According to LC-ωPBE-D3(BJ)/SMD//B3LYP-D4 with no outer waters, the aqueous conversion of [Ce(C2H4NO2)(OH)(H2O)5]⁺ (distorted dodecahedral, doublet, ligand bound by 1 amine N and 1 carboxyl O) to [Ce(C2H4NO2)(OH)(H2O)3]⁺ (octahedral, doublet, ligand bound by 1 amine N and 1 carboxyl O) (balanced by liquid water; ligand, in any protonation state: glycinate) (remark: not checked against measurements) has a change in standard Gibbs free energy at 25 °C of -5.0 kJ mol⁻¹.
According to r2SCAN ΔSCF on HSE06 geometries, an O atom (bonded to 1 Si at 1.65 Å and 2 Al at 1.79 to 1.80 Å; 1.6 Å into the amorphous Al2O3 from the interface) in a stack of amorphous Al<sub>2</sub>O<sub>3</sub>/amorphous SiO<sub>2</sub> heterostructure (remark: atoms' shifts narrowly missed their lab check; one small model of the interface) has an O 1s core-level shift with respect to the mean binding energy in the a-Al<sub>2</sub>O<sub>3</sub> interior of 1.31 eV.
At the harmonic transition-state theory on r2SCAN+rVV10//rev-vdW-DF2 level, the dissociation of adsorbed HCOOH into adsorbed CHOH and O on O-precovered Mo(110) (6.2 O atoms per nm²) (1.12 nm² cell) (remark: the same calculation in rev-vdW-DF2 missed its lab check on clean surfaces' barriers; the layer rearranges into a higher form than its reference, and a lower one may exist; the barrier may be too high, as the path starts above the reactants' lowest state) shows a log10 of the forward rate coefficient in s⁻¹ at 200 °C of 9.2, a log10 of the forward rate coefficient in s⁻¹ at 300 °C of 9.9 and a log10 of the forward rate coefficient in s⁻¹ at 400 °C of 10.4.
According to r2SCAN-D4/SMD//B3LYP-D4, the oxidation of the Si–Ge bond in Si(OSiH<sub>3</sub>)<sub>3</sub>-GeH<sub>3</sub> (a cluster model of native-oxide-covered SiGe) by aqueous H<sub>2</sub>O<sub>2</sub> (3 further explicit waters, etchant at 1 mol/L, a second alternative to the lowest path found, one-step oxidation) (remark: this method missed its lab check; ωB97M-V's barriers for Ge and SiGe are far above those from measured etch rates) has an effective activation Gibbs energy at 25 °C (maximum rise above the lowest preceding minimum, reactants included) of 57.4 kJ mol⁻¹.
According to harmonic transition-state theory on RPBE//rev-vdW-DF2, the reaction CH3CH2OH* → CH2CH2OH* + H* on Ir(111) has a log10 of the forward rate coefficient in s⁻¹ at 200 °C of 3.5, a log10 of the forward rate coefficient in s⁻¹ at 300 °C of 5.0, a log10 of the forward rate coefficient in s⁻¹ at 400 °C of 6.0, a common logarithm of the rate constant of the back reaction in s⁻¹ per site, at 300 °C and unit coverages of 6.0 and a log10 γ at 300 °C, γ = reaction probability per gas-surface collision of -12.4.
According to r2SCAN, N on O's site in amorphous In-Ga-Zn oxide (In:Ga:Zn = 4:2:3) (at an O site originally bonded to Zn at 1.94 Å, In at 2.12 Å, In at 2.24 Å, In at 2.28 Å, Fermi level at the conduction band minimum, against ½N2 and ½O2) (remark: a learned potential made the glass; not checked against measurements, and a related check on crystals missed; a single hole may be bound too weakly; one site in one model) has a defect formation energy E^f[X^q] for q = 0 of 4.76 eV.
At the transition-state theory on r2SCAN+rVV10 level, the reaction SiH2Cl2(g) → SiH2Cl* + Cl* (dissociative adsorption; SiH2Cl goes to the P atom and Cl to the Si atom) at the two atoms of one dimer (bare Si and bare P) on otherwise H-covered Si(001)-2×1 (2.36 nm² cell) (remark: this method missed its lab check on barriers; a barrierless path may exist) shows a common logarithm of the rate constant in s⁻¹ for the adsorbed reactant to cross the barrier at 800 °C of 7.3.
According to ωB97M-V//ωB97X-D3(BJ), gaseous ClO2F (name: fluorodioxochlorine) has a weight of O-centered 2p orbitals in the vertical-ionization hole orbital of 61 %, a weight of F-centered 2p orbitals in the vertical-ionization hole orbital of 14 %, a weight of Cl-centered 3p orbitals in the vertical-ionization hole orbital of 10 %, a weight of Cl-centered 3s orbitals in the vertical-ionization hole orbital of 9 %, a vacated-MO fraction outside the free atoms' occupied AO shells (vertical ionization) of 5 % and an RMS radius of the orbital vacated by vertical ionization of 1.5 Å.
According to HSE06 on r2SCAN geometries, an O atom (bonded to 3 Ga; 3.25 Å from the defect) at interstitial H (charge -1; as H on metal; nearest metals Ga at 1.6 Å, Ga at 2.3 Å, Ga at 2.6 Å, Ga at 2.7 Å and Ga at 3.1 Å) in non-crystalline Ga<sub>2</sub>O<sub>3</sub> (remark: such values missed their lab check; a learned potential made the glass; usually not the lowest form at this charge; includes a lasting rearrangement of the glass) has a ¹⁷O QCC (C_Q) of 4.95 MHz.
At the r2SCAN-D4//ωB97X-D3(BJ) level, the gas-phase dissociative ionization e⁻ + HfCp2Me2 → HfCp2Me⁺ + CH3 + 2 e⁻ (remark: not checked against measurements) shows a thermochemical threshold at 0 K of 8.37 eV.
At the transition-state theory on HSE06-D3(BJ)//r2SCAN+rVV10 level, (dimethylamino)trimethylsilane adsorbed on Si(100)-(2×1), with one H on each dimer atom (1.18 nm² cell) (remark: not checked against measurements) shows a decadic logarithm of the molecular desorption rate constant in s⁻¹ at 150 °C of 11.6 and a decadic logarithm of the molecular desorption rate constant in s⁻¹ at 250 °C of 12.6.
According to DLPNO-CCSD(T)/CBS//B3LYP-D4 plus ωB97M-V/SMD solvation with no outer waters, the anation of [Ga(H<sub>2</sub>O)<sub>6</sub>]³⁺ by H<sub>2</sub>PO<sub>2</sub>⁻ in aqueous medium to yield [Ga(H<sub>2</sub>PO<sub>2</sub>)(H<sub>2</sub>O)<sub>5</sub>]²⁺ and H<sub>2</sub>O (ligand, in any protonation state: hypophosphite) (remark: the same calculation in ωB97M-V/SMD missed its lab check; the method's mean absolute error on like measurements is 9.5 log units) has a log10 of the complex formation constant at 25 °C of 13.8.
According to r2SCAN + spin-orbit coupling + Boltzmann transport with a constant mean free path, TiRe (space group Pm-3m, cubic) (r2SCAN structure) (remark: the same calculation in r2SCAN missed its lab check) has a 295 K Hall concentration (unsigned, from the mean Hall coefficient) of 3.65 ×10²² cm⁻³ and a Hall mobility at 295 K divided by the mean free path in nm of 2.57 cm²/(V s).
According to HSE06, a C dangling bond with three Si neighbors and an added F atom near the polar 4H-SiC/SiO<sub>2</sub> interface (1.0 Å into the 4H-SiC from interface 2, the C face, (000-1), of 4H-SiC against SiO2) (remark: one site in one model; the site was built around H, so may be tight; a lower structure may be missing; not checked against measurements) has an energy required to remove the F atom to a free neutral atom at fixed defect charge 0 of 3.76 eV, a binding energy with respect to free atomic fluorine (positive when bound) for E<sub>F</sub> at the valence band edge of 4H-SiC of 3.76 eV, an E<sub>bind</sub>(F) (isolated-atom reference, exothermic positive, E<sub>F</sub> at midgap of 4H-SiC) of 3.76 eV and a binding energy relative to an isolated F atom with the Fermi level at the conduction band minimum of 4H-SiC (positive = bound) of 2.39 eV.
According to ωB97M-V/SMD//B3LYP-D4 with 12 explicit outer waters and a learned potential's vibrations, the aqueous conversion of [HfF(OH)2(H2O)4]⁺ (pentagonal bipyramidal, singlet) to [HfF(OH)2(H2O)3]⁺ (octahedral, singlet) (balanced by liquid water) (remark: not checked against measurements; unsure by about 10 kJ/mol) has a change in standard Gibbs free energy at 25 °C of 1.0 kJ mol⁻¹.
At the r2SCAN-D4//ωB97X-D3(BJ) level, the gas-phase dissociation BHMe2 → BMe2 + H (remark: not checked against measurements) shows a bond dissociation energy at 0 K of 4.19 eV.
At the rev-vdW-DF2 level, the band of the bend of NH bonded to two Si (the 2nd highest in wavenumber of 3 such; one mode per cell) at the reacting site after the step N-H* + SiMe2(NMe2)2 → N-SiMe2(NMe2)* + HNMe2 on β-Si<sub>3</sub>N<sub>4</sub>(0001) covered with NH<sub>2</sub> (6.0 nm⁻²) and NH (6.0 nm⁻²) (1.5 nm² cell) (remark: such values missed their lab check in r2SCAN+rVV10; the product may have lower forms) shows a harmonic frequency ω of 1189 cm⁻¹.
At the ωB97M-V/SMD//B3LYP-D4 level, HF<sub>2</sub>⁻-induced rupture of the Si–Si bond in the model silicon cluster SiH<sub>3</sub>-SiH<sub>3</sub> in water (3 further explicit waters, etchant at 1 mol/L, an alternative to the lowest path found, associative path) (remark: this method missed its lab check) shows an effective activation Gibbs energy at 25 °C (maximum rise above the lowest preceding minimum, reactants included) of 98.6 kJ mol⁻¹.
According to scalar-relativistic ωB97M-V, an isolated pair of neutral S and Sc atoms (lowest electronic state found, relative to the separate atoms) (remark: not checked against measurements) has an E<sub>int</sub> at R = 1 Å of 75.57 eV, an E<sub>int</sub> at R = 1.1 Å of 47.81 eV, an E<sub>int</sub> at R = 1.2 Å of 31.15 eV, an E<sub>int</sub> at R = 1.3 Å of 19.86 eV, an E<sub>int</sub> at R = 1.4 Å of 11.96 eV and an E<sub>int</sub> at R = 1.5 Å of 6.097 eV.
At the transition-state theory on rev-vdW-DF2//r2SCAN+rVV10 level, the reaction N-H* + MoO2Br2 → N-MoO2Br* + HBr on AlN(0001) with 3/4 ML NH<sub>2</sub> and 1/4 ML NH<sub>3</sub> on the top-layer Al atoms (1.00 nm² cell, gas at 10 Pa) (remark: this method missed its lab check on sticking probabilities; the polar slab has an unscreened field) shows a log10 of the reactive sticking probability at 250 °C of -4.9.
According to r2SCAN+rVV10, a bilayer of α-In2Se3 (fourfold side up) on α-In2Se3 (fourfold side down) in AbBcA BaCcB stacking (sites lettered from the bottom, anions in capitals, doped by two symmetric gates, carriers at 300 K, atoms held fixed) (remark: not checked against measurements; rough if the carriers fill a light pocket) has an E<sub>F</sub> − E<sub>V</sub> at p = 3×10¹³ cm⁻² of 22 meV, an E<sub>F</sub> − E<sub>V</sub> at p = 1×10¹³ cm⁻² of 53 meV, an E<sub>F</sub> − E<sub>V</sub> at p = 0.3×10¹³ cm⁻² of 84 meV, an E<sub>F</sub> − E<sub>CBM</sub> at an electron doping of 0.3×10¹³ cm⁻² of 49 meV, an E<sub>F</sub> − E<sub>CBM</sub> at an electron doping of 1×10¹³ cm⁻² of 122 meV and an E<sub>F</sub> − E<sub>CBM</sub> at an electron doping of 3×10¹³ cm⁻² of 326 meV.
At the HSE06 level, La-doped wurtzite AlN with La on 16.7% of cation sites, confined to alternate (0001) planes (stress-free, Al40La8N48 cell) (remark: not checked against measurements) shows a unit-cell edge length a of 3.246 Å and a c of 5.216 Å.
According to ωB97M-V//ωB97X-D3(BJ), the fragmentation of gas-phase Pb(OH)<sub>2</sub>⁺ to OH⁺ and neutral Pb(OH) (remark: not checked against measurements) has a 0 K dissociation energy of 6.84 eV.
At the r2SCAN level, a suspended (100)-oriented film, 2.32 nm in thickness, of copper (space group Fm-3m, cubic) (13 atomic layers) (remark: not checked against measurements) shows a formation energy per atom relative to the parent bulk crystal at 0 K of 0.105 eV atom⁻¹ and an excess energy per unit nominal surface area at 0 K of 1.70 J/m².
At the r2SCAN + spin-orbit coupling level, Ta3Al2C (space group P4132) (r2SCAN structure) shows a mean Fermi velocity v<sub>F</sub> of 2.95 ×10⁵ m/s.
According to PBEsol ΔSCF on r2SCAN geometries, a pair made of an As dopant on a Si site and a Ge dopant on a Si site in low quartz (silica) (charge +1, atom: As with 4 O at 1.68 Å, part of the defect) (remark: such values missed their lab check) has a ΔE<sub>B</sub>(As 3d) relative to As_Si (q = +1) of -0.13 eV.
According to LAK, BaPdAs (space group P-6m2, hexagonal) (r2SCAN structure) (remark: without dispersion, so weakly bound layers or chains may lie too far apart) has a mean Fermi velocity v<sub>F</sub> of 7.22 ×10⁵ m/s.
According to CCSD(T)//ωB97X-D3(BJ), the gas-phase dissociative ionization e⁻ + SiH2(iBu) → SiH(iBu)⁺ + H + 2 e⁻ (remark: not checked against measurements) has a thermochemical threshold at 0 K of 10.75 eV.
At the optB88-vdW//rev-vdW-DF2 level, the C6* ring-to-chain transformation on the Si-terminated (111) surface of CoSi<sub>2</sub> (chain-C6: a chain of bare carbon atoms, ring-C6: a ring of bare carbon atoms) (remark: the same calculation in rev-vdW-DF2 missed its lab check) shows a forward activation barrier from the adsorbed reactant of 0.55 eV.
According to ωB97M-V//ωB97X-D3(BJ), CdH⁺ formation from gaseous CdH<sub>2</sub>⁺ by neutral loss of H (remark: not checked against measurements) has a 0 K dissociation energy of 0.40 eV.
At the r2SCAN-D4//ωB97X-D3(BJ) level, the gas-phase dissociative electron attachment e⁻ + Si(NH2)(NMe2)2 → Si(NH2)(NMe2) + NMe2⁻ (remark: not checked against measurements) shows a thermochemical threshold at 0 K of 1.48 eV.
According to r2SCAN-D4//PBE0-D3(BJ), the gas-phase reaction Sr(OiPr)2 → SrH(OiPr) + Me2CO (remark: not checked against measurements) has a heat of reaction at 298 K (ΔH, negative if exothermic) of 211.0 kJ mol⁻¹.